Simulation summary

formula & space group & functional & remark & result \\
\hline
Sc$_2$CoO$_4$ & Fd$\bar{3}$m & r²SCAN+U+rVV10 & - & maximum magnetic moment on an individual atom 2.56 μB; magnetization 0.00 T; energy of the lowest non-ferromagnetic order relative to the ferromagnetic state -3 meV per magnetic atom \\
Fe$_3$MnSi$_2$ & P$\bar{3}$m1 & r²SCAN & - & maximum magnetic moment on an individual atom 2.75 μB; magnetization 0.56 T; Fermi-level spin polarization magnitude 74 %; energy of the lowest non-ferromagnetic order relative to the ferromagnetic state 4.2 meV per magnetic atom \\
Ir$_8$Fe$_4$Li$_3$Si & Pm$\bar{3}$m & r²SCAN & - & maximum magnetic moment on an individual atom 3.30 μB; magnetization 0.91 T; Fermi-level spin polarization magnitude 63 %; energy of the lowest non-ferromagnetic order relative to the ferromagnetic state 14 meV per magnetic atom \\
Ba8Sr7Ca8EuMo8O48 & P1 & HSEsol & the magnetic order is undecided & maximum magnetic moment on an individual atom 6.75 μB; magnetization 0.07 T \\
BaO$_4$ & Immm & r²SCAN+rVV10 & - & maximum magnetic moment on an individual atom 0.34 μB; magnetization 0.28 T; Fermi-level spin polarization magnitude 100 %; energy of the lowest non-ferromagnetic order relative to the ferromagnetic state 8 meV per magnetic atom \\
V$_4$AlLiO$_8$ & I$\bar{4}$ & r²SCAN+U & - & maximum magnetic moment on an individual atom 1.44 μB; magnetization 0.00 T; energy of the lowest non-ferromagnetic order relative to the ferromagnetic state -46 meV per magnetic atom \\
FeNi$_{11}$Ca$_4$O$_{16}$ & P$\bar{1}$ & r²SCAN+U & - & maximum magnetic moment on an individual atom 3.44 μB; magnetization 0.21 T; energy of the lowest non-ferromagnetic order relative to the ferromagnetic state -50 meV per magnetic atom \\
Th$_2$NaS$_3$ & R$\bar{3}$m & r²SCAN & the magnetic order is undecided & maximum magnetic moment on an individual atom 0.16 μB; magnetization 0.00 T; Fermi-level spin polarization magnitude 0.00 %; energy of the lowest non-ferromagnetic order relative to the ferromagnetic state 0.0 meV per magnetic atom \\